{"formula": "α-cristobalite SiO2(101) with 4.9 single silanols per nm²", "case": "reaction O-Si(NMe2)3* + H2O → O-Si(NMe2)2(OH)* + HNMe2 (co-reactant's ligand exchange; following O-H* + Si(NMe2)4 → O-Si(NMe2)3* + HNMe2; the grafted Si is bonded to one O of the surface), 1.63 nm² cell", "xc": "transition-state theory on HSE06-D3(BJ)//r2SCAN+rVV10 with a ωB97M-V cluster correction", "remark": "r2SCAN+rVV10 missed its lab check on barriers", "log10 of the rate of crossing the barrier in s⁻¹ (from the gas at 1 Torr, per free site, 100 °C)": -8.1, "log10 of the rate of crossing the barrier in s⁻¹ (from the gas at 1 Torr, per free site, 200 °C)": -6.2, "log10 of the rate of crossing the barrier in s⁻¹ (from the gas at 1 Torr, per free site, 300 °C)": -5.0, "log10 of the rate of crossing the barrier in s⁻¹ (from the gas at 1 Torr, per free site, 400 °C)": -4.1, "log10 of the rate constant of crossing the barrier in s⁻¹ (from the adsorbed state, 100 °C)": -5.5, "log10 of the rate constant of crossing the barrier in s⁻¹ (from the adsorbed state, 200 °C)": -1.9}